Ti2CrN3 in P-3m1, shear strain of +6.75% between the [1-100] and [0001] directions by r²SCAN → density of states within about 0.2 eV of the Fermi level 0.369 states/eV per atom, spin polarisation near the Fermi level 3.18 %, largest spin moment on one atom 2.672 μB, energy relative to the unstrained cell 25.52 meV/atom, shear stress 12.83 GPa